First-principles data

- orthorhombic iron carbide Fe3C (Pnma), -1.6% biaxial strain in the (001) plane: PBEsol (remark: doubtful) elastic strain energy 5.759 meV per atom
- monoclinic ordered MoSi0.5Ge1.5 (Pm), at 10 GPa: PBEsol average volume per atom 14.4 Å³/atom
- monoclinic ordered Mg0.5Zn0.5O (Cm), +0.75% uniaxial strain along [100]: PET-OMAD-S (machine-learned potential) elastic strain energy 0.234 meV per atom, applied uniaxial stress (σ > 0 for tension) 0.855 GPa
- orthorhombic MnFe3 intermetallic (Cmmm): PET-OMat-S (machine-learned potential) ΔE_f 0.03 eV/atom
- monoclinic chromium tungsten nitride CrWN2 (Cm): AM05 calculated VBM–CBM gap 0.00 eV
- monoclinic ordered ZrSi0.75Ge0.25 (P2/m): PET-OMat-S (machine-learned potential) (remark: without LO-TO splitting) highest optical phonon frequency at Γ 355 cm⁻¹
- cubic NbMn2Al intermetallic (Fm-3m), +1% biaxial strain in the (001) plane: r²SCAN magnetization M 1.07 Bohr magnetons per atom
- wurtzite InN (P63mc), -0.75% uniaxial strain along [1-100]: PET-OMat-S (machine-learned potential) elastic strain energy 0.432 meV per atom, applied uniaxial stress (σ > 0 for tension) -1.156 GPa